Within PBE, wurtzite CuCl (space group P63mc) is found to have a shear modulus (Hill average) of 10.59 GPa, a Young's modulus (Hill average) of 29.60 GPa, an elastic constant C11 of 60.26 GPa, an elastic constant C12 of 42.03 GPa and an elastic constant C13 of 38.61 GPa. When CuCl (F-43m) is measured, the shear modulus is 8.9 GPa and the Young's modulus is 24.8 GPa.
CdPb₃S₄ (space group Pmmm) (+1% equibiaxial strain in (001)) was studied in r2SCAN, where its longest distance from Cd to its first shell of neighbours equals 2.974 Å and its strain normal to the (001) plane equals -0.775 %.
Within PBE+D3(BJ), ReMo₂WS₈ (space group P3m1) (-1% equibiaxial strain in (0001)) is found to have a lattice constant a of 3.117 Å, a lattice constant c of 24.15 Å, a density of 6.689 g/cm³, a mean distance to the nearest neighbour of 2.397 Å, a shortest distance from W to its first shell of neighbours of 2.401 Å and a longest distance from W to its first shell of neighbours of 2.402 Å.
Within r2SCAN, Nb₂KRbO₆ (space group P4/mmm) (uniaxial strain ε = +0.8% along [001]) is found to have a volume of 13 Å³/atom.